When an O atom (bonded to 1 In, 1 Ga and 1 Zn; 3.20 Å from the defect) at an O vacancy (charge +2; the missing O was bonded to 1 Ga and 3 Zn; nearest metals Zn at 2.4 Å, Zn at 2.5 Å, Zn at 2.6 Å, Ga at 2.7 Å and In at 3.1 Å) in a-InGaZnO (In:Ga:Zn = 3:2:1) is calculated with HSE06 on r2SCAN geometries (remark: such values missed their lab check; a learned potential made the glass), the ¹⁷O quadrupole coupling constant (C_Q) is 4.13 MHz.
When a gain peak (mostly the scissor of BH2 bonded to Ge) in the infrared difference spectrum (after less before, reacting groups only, field normal to the surface, 20 cm-1 line width) of the step BH3(g) → BH2* + H* (at two bonded surface atoms (bare Ge and bare Ge)) on Ge(110) slab with H atoms on the remaining surface sites (in-plane cell area of 1.4 nm²) is calculated with r2SCAN+rVV10 (remark: not checked against measurements; the product may have lower forms), the IR intensity increase ΔI per cell, as one line of the same peak height is 13 km/mol.
We ran r2SCAN+rVV10 on a loss peak (mostly the O-H stretch of weakly hydrogen-bonded OH bonded to Si) in the infrared difference spectrum (after less before, reacting groups only, field normal to the surface, 20 cm-1 line width) of the step Ge-O-H* + HfCl4 → Ge-O-HfCl3* + HCl (earlier: GeCl4 binds at O-H and loses Cl as HCl, then H2O replaces the grafted group's Cl with OH, releasing HCl (three times)) on low-cristobalite SiO2(101) (single-silanol coverage: 4.9 nm⁻²) (in-plane cell area of 1.6 nm²) (remark: such values missed their lab check in r2SCAN+rVV10; the product may have lower forms) and found that its harmonic frequency is 3694 1/cm.
When the yttrium-lanthanum pair (YAl–LaAl) in alpha-Al2O3 (R-3c, rhombohedral) (charge-state-specific ground-state geometry) is calculated with hybrid DFT (HSE06) (remark: the supercell may bias an open shell's anisotropy; not checked against measurements), the hydrostatic strain-induced shift in formation energy for charge state q = +2 at ΔV/V = -1.5%, with EF at the valence band maximum is 752 meV, the hydrostatic strain-induced shift in formation energy for charge state q = +2 at ΔV/V = +1.5%, with EF at the valence band maximum is -740 meV, the change in defect formation energy at -2% biaxial strain in the (001) plane for charge state +2, with the Fermi level at the VBM is 2137 meV, the change in defect formation energy at +2% biaxial strain in the (001) plane for charge state +2, with the Fermi level at the VBM is -1613 meV, the E_form(ε = -1%) − E_form(ε = 0), uniaxial σ ∥ [100], q = +2, EF = EV, lowest-energy orientation is 316 meV and the E_form(ε = +1%) − E_form(ε = 0), uniaxial σ ∥ [100], q = +2, EF = EV, lowest-energy orientation is -321 meV.
We ran r2SCAN+rVV10 on a surface Hf atom (bonded to 6 O, and to Cl of the adsorbate; 1.6 Å below the adsorbate-free surface's top heavy atom; one of 2 alike) beside intact adsorbed SOCl2 on hydroxylated monoclinic HfO2(-111), with 2.3 terminal OH and 2.3 bridging OH per nm² (coverage 0.76 per nm²) (remark: partly dissociated, with a bond stretched by over 18%; at best metastable, as a reacted form is lower) and found that its smallest bond length d(Hf–O) is 1.96 Å, its maximum Hf–O bond length is 2.52 Å and its r(Hf_surf–Cl_ads) is 2.53 Å.
When an H atom (neighbours Ga at 1.68 Å (which has 2 O), Zn at 1.91 Å (4 O); nearest O at 2.64 and 2.94 Å) at an O vacancy holding one H (charge 0; as H on metal; the missing O was bonded to 1 In, 1 Ga and 1 Zn; nearest metals Ga at 2.1 Å, Zn at 2.2 Å, In at 2.5 Å, Zn at 3.0 Å and Zn at 3.5 Å) in a-InGaZnO (In:Ga:Zn = 4:2:3) is calculated with DFT (r2SCAN) (remark: a learned potential made the glass; it may ionize in a larger cell; this form is never the stable one in HSE06), the s-channel spin population in the atom's projector augmented-wave sphere is 0.025 electrons.
When inward hopping of S at the Ti (0001) facet (1.9 S atoms per nm², from the lowest-energy adsorption site to the lowest-energy subsurface site at depth ≤ 2.15 Å) is calculated with rev-vdW-DF2 (remark: not checked against measurements; magnetic, but relaxed without spin; a whole plane shifted sideways, so it may depend on the slab's size; rough, as the saddle is mainly a motion of other atoms), the ZPE correction to the activation energy is 0 eV and the preexponential factor A at 300 °C is 2.3e+12 s⁻¹.
We ran r2SCAN+rVV10 on the etch step (*C)2(*CH)CH + F2(g) → (*C)(*CH)CHF + *CF (F2 breaking the C-C back bond) on H-terminated diamond(100)-(2×1) with one H per dimer atom (surface area of 1.01 nm² per cell) (remark: other bonds change too) and found that its ΔZPE of reaction (separated reactants → product) is 0.08 eV.
We ran BEEF-vdW on rev-vdW-DF2 geometries on an ordered monolayer of the carboxylic acid C13H23F3O2 (R-COOH → RCOO* + ½ H2, R = 12,12,12-trifluorododecyl) on Pt(111) (clean surface) (remark: this kind of calculation missed its lab check) and found that its grafting density σ with minimum energy per molecule (σ = 3.75, 4.28 or 5) is 3.75 molecules/nm².
We ran hybrid DFT (HSE06) on N on O's site next to Y on Hf's site in HfZrO4 (Pc) (polar orthorhombic phase, Hf and Zr in alternate (001) planes, charge +3, spin 1/2, on the O site with 2 Hf and 1 Zr at a mean 2.11 Å, about C1 symmetry, nucleus: Zr with 6 O at 1.99 to 2.24 Å and 1 N at 2.26 Å, 2.26 Å from the atom with the most spin) (remark: the isotropic part is numerically unsure by about 3 MHz; the isotropic part lacks core polarization) and found that its smallest-magnitude principal value of the ⁹¹Zr hyperfine tensor is 0.81 MHz, its ⁹¹Zr principal hyperfine coupling constant of intermediate magnitude is 16.9 MHz and its largest-magnitude principal value of the ⁹¹Zr hyperfine tensor is 18.5 MHz.
When a single Co atom adsorbed at the B step edge (triangular microfacet) of Pd(111) is calculated with RPBE (remark: the same calculation in r2SCAN+rVV10 missed its lab check on barriers; the adatom is metastable, as it's lower once it enters or rearranges the surface; the slab's magnetism may be an artefact), the energy barrier for adatom hops across the upper terrace is 0.131 eV, the activation energy for adatom hopping along the foot of the step is 0.257 eV, the activation energy for hopping down over the step edge, starting at the upper edge is 0.579 eV, the excess energy of the hop-down transition state over the terrace-hop transition state is 0.467 eV, the activation energy for step descent via the exchange mechanism, starting at the upper edge is 0.102 eV and the step-edge (Ehrlich–Schwoebel) barrier for interlayer exchange, descent saddle minus terrace saddle is -0.010 eV.
We ran r2SCAN with semicore states on a Ga atom (bonded to 4 O at 1.83 to 1.87 Å) (the lower in coupling of 2 such) in amorphous Ga2O3 (defect-free, quenched sample 6) (remark: such values missed their lab check; a learned potential made the glass) and found that its gallium-71 quadrupolar coupling C_Q is -15.1 MHz.
When the metal atom (of those within 4 Å) whose 1s level changes most at interstitial H (charge +1) in In-Zn-O in the amorphous phase (In:Zn at. ratio 1:2) is calculated with LAK ΔSCF on r2SCAN geometries (remark: not checked against measurements; a learned potential made the glass; without the cell's charged background, about 0.2 eV higher per unit of positive charge; some sites include a lasting rearrangement of the glass), the In 3d ⟨ΔEb⟩ over 6 In sites (zero at the mean In binding energy of the film without defects) is 0.21 eV, the minimum In 3d core-level shift (CLS) across 6 In sites, referenced to the mean In binding energy in the defect-free film is 0.00 eV and the maximum ΔEB(In 3d) over 6 In-occupied sites, referenced to the mean for In in the defect-free film is 0.47 eV.
When gaseous AsH(vinyl) (name: hydrido(vinyl)arsenic) is calculated with G0W0@ωB97X-D3(BJ)//ωB97X-D3(BJ) (remark: not checked against measurements), the ionization energy of occupied level 13, counted from the highest, degenerate levels grouped is 24.6 eV.
We ran rev-vdW-DF2 on r2SCAN+rVV10 geometries on the reaction La-O + HF → La-F + H-O of one molecule with one La-O bond in amorphous-phase La2Hf2O7 (minimum encountered when sampling such bonds) (remark: the same calculation in r2SCAN+rVV10 missed its lab check on reaction energies; a learned potential made the glass; the search is unsure in glasses with a metal) and found that its product-state energy with the free molecule plus empty glass as the zero of energy (negative = more stable) is -1.93 eV.
When technetium on the titanium site (TcTi) in rutile TiO2 (spin magnetic moments of 0 and 1 μB in charge states +3 and +2, respectively) is calculated with HISS + one-dimensional multiphonon theory with HSE06 coupling (remark: depends on the cell's size; other routes probably dominate; such values missed their lab check badly, and real capture can be far faster), the electron-capture cross section of the +3 charge state at room temperature, direct multiphonon process is 1.1e-23 cm².